When tetragonal La2Ni3ZnAs4 (P-4m2, tetragonal) is calculated with r2SCAN, the occupied Zn 3d band center relative to the Fermi level is -8.34 eV, the occupation n_4s per As atom is 1.6, the occupied As 4s band center relative to the Fermi level is -11.85 eV, the occupation n_4p per As atom is 3.8 and the occupied As 4p band center relative to the Fermi level is -4.20 eV.
We ran r2SCAN+rVV10 on orthorhombic Y5BiSb4 (Immm, orthorhombic) and found that its occupied Sb 5s band center relative to the Fermi level is -9.16 eV, its occupation n_5p per Sb atom is 3.9 and its occupied Sb 5p band center relative to the Fermi level is -2.30 eV.
When Zr3C2As (P63/mmc) is calculated with r2SCAN, the occupied As 4p band center relative to the Fermi level is -2.98 eV.
We ran r2SCAN+rVV10 on tetragonal Ag3AlTe4 (I-42m, tetragonal) and found that its occupied Te 5p band center relative to the Fermi level is -2.48 eV.